{"compound": "low-density a-InGaZnO₄ (ρ = 5.24 g/cm³)", "system": "nearest metal to an H on metal at interstitial H (charge -1)", "method": "LAK ΔSCF on r²SCAN geometries", "remark": "not checked against measurements; a learned potential made the glass; without the cell's charged background, about 0.2 eV higher per unit of positive charge; most sites probably have a lower form", "average Ga 2p chemical shift at 10 gallium sites from the mean gallium binding energy in the defect-free film [eV]": -0.14, "Ga 2p binding energy minus its mean value in the defect-free film (minimum over 10 Ga sites) [eV]": -0.59, "Ga 2p core-level binding energy shift relative to the Ga average in the defect-free film (maximum over 10 sites where the atom is Ga) [eV]": 0.18, "Ga 2p XPS binding energy shift from the gallium average of the defect-free film, mean of the 5 sites coordinated to 3 O and 1 H [eV]": -0.12, "Ga 2p XPS binding energy shift from the gallium average of the defect-free film, mean of the 5 sites coordinated to 4 O and 1 H [eV]": -0.16}
{"compound": "a-Ga₂O₃", "system": "Ga atom (with a share of the trapped electrons; neighbours O at 1.89, 1.91 and 1.93 Å; nearest metal Ga at 2.37 Å; 3.17 Å from the defect) at interstitial H (charge -1; as a hydroxyl; nearest metals Ga at 2.4 Å, Ga at 2.7 Å, Ga at 2.8 Å, Ga at 2.9 Å and Ga at 3.1 Å)", "method": "LAK ΔSCF on r²SCAN geometries", "remark": "not checked against measurements; a learned potential made the glass; metals trap two of the electrons, and in HSE06 such forms are almost never as stable as charge +1; without the cell's charged background, about 0.2 eV higher per unit of positive charge", "Ga 2p chemical shift in binding energy, referenced to the average of all Ga sites in the defect-free film [eV]": -0.64}